First-principles data

We ran MACE-MPA-0 (machine-learned potential) on Ga2O4SSb2Se in I4mm (remark: doubtful: the cell and its end members may not have kept one structure) and found that its mixing energy relative to SbGaO2S and SbGaO2Se in the P4mm structure is 6.487 meV atom⁻¹.